DFT results

Compound & Functional & Crystallographic density Dx [g/cm³] & Energy relative to the most stable decomposition products [meV/atom] & Cohesive energy per atom [eV/atom] \\
\hline
ilmenite silver antimonate & r2SCAN+rVV10 & 6.78 & 21 & 4.08 \\